1. trigonal BaCa2P2 (P-3m1, #164), (10-11) surface plane, thickness t = 10.8 Å: r2SCAN+D3(BJ)-ATM+SOC electron affinity 1.55 eV
2. cubic Cr4HfMo (F-43m, #216), neutral molybdenum vacancy defect, relative to the pure elements, supercell of 24 atoms: SevenNet-0 (machine-learned potential) formation energy 3.23 eV
3. monoclinic BiSSbTe2 (Cm, #8): LDA (remark: doubtful: it includes the strain energy of another functional's geometry) formation energy -0.19 eV/atom
4. tetragonal AgGaZn (I4mm, #107): PET-OMAD-S (machine-learned potential) (remark: without LO-TO splitting) highest zone-center phonon 189 cm-1
5. Au2In6Sn (P-3m1), (10-10) surface, 8.0 Å film: PBEsol (remark: doubtful) density of states within about 0.2 eV of the Fermi level 0.399 states/eV per atom
6. orthorhombic CrHfSi2Ti (Cmmm, #65): PBEsol (remark: doubtful: the cell and its end members may not have kept one structure) energy of mixing from Hf2CrSi2 and Ti2CrSi2 in the P4/mbm structure 10.90 meV/atom
7. L12 Ir3Ti: optPBE-vdW density of states within about 0.4 eV of the Fermi level 0.780 states/eV per atom
8. orthorhombic Ba2CaF6 (Immm, #71): HSE06 formation energy -4.02 eV/atom
9. monoclinic Ge13Sn (Cm, #8), neutral germanium vacancy defect (site 3 of 13), supercell of 42 atoms: PBEsol mean outward shift of the defect site's first shell of neighbours -0.445 Å, largest shift of a host atom 0.486 Å
10. monoclinic ordered HfS1.5Se0.5 (Pm, #6), nanosheet, 2-layer: r2SCAN+D3(BJ) (remark: doubtful) electron effective mass 0.45 m_e
11. Cd2OSe (Cmc21), (100) surface, 7.5 Å film: HSE06 calculated band gap 2.17 eV
12. Co2SiTi, (110) thin film, ~8 Å thick, outermost Co replaced by Rh: PBEsol+DMFT calculated band gap 0.00 eV
13. tetragonal Al2SrTe4 (P4/nbm, #125), (100) surface plane, thickness t = 12.3 Å: HSE06 calculated band gap 2.58 eV
14. tetragonal In3NSb2 (I-4m2, #119), cadmium atom occupying an indium lattice site (next to 4 Sb), 1-in-15 replacement: r2SCAN density of states within about 0.4 eV of the Fermi level 0.259 states/eV per atom
15. orthorhombic ordered SnS0.5Se1.5 (Pmn21, #31), neutral tin vacancy defect (next to 2 S and 4 Se), supercell of 24 atoms: LDA calculated gap between filled and empty levels 0.087 eV
16. orthorhombic AsCsNa2 (Pmmn, #59), neutral sodium vacancy defect, relative to the pure elements, supercell of 32 atoms: LDA (remark: doubtful: it includes the strain energy of another functional's geometry) formation energy 1.12 eV